{"compound": "Mn₂TiRuO₆", "space_group": "#73", "method": "r2SCAN+U", "largest atomic moment [μB]": 4.07, "magnetisation [T]": 0.84, "size of the spin polarisation at Fermi level [%]": 100, "lead of parallel spins over the best other order [meV per magnetic atom]": 4}
{"compound": "MgMn4CoNi4", "space_group": "Amm2", "method": "r²SCAN", "largest atomic moment [μB]": 3.67, "magnetisation [T]": 1.78, "size of the spin polarisation at Fermi level [%]": 97, "lead of parallel spins over the best other order [meV per magnetic atom]": 38}
{"compound": "CsVF₃", "space_group": "#194", "method": "r²SCAN", "largest atomic moment [μB]": 2.16, "magnetisation [T]": 0.00, "lead of parallel spins over the best other order [meV per magnetic atom]": -164}
{"compound": "UAs", "space_group": "R-3m", "method": "GGA-PBE", "largest atomic moment [μB]": 2.01, "magnetisation [T]": 0.00, "size of the spin polarisation at Fermi level [%]": 0.0, "lead of parallel spins over the best other order [meV per magnetic atom]": -23, "measured": "UAs (NaCl type, Fm-3m): ordered moment 2.2 μB (for U, low-temperature f1A magnetic phase, neutron diffraction)"}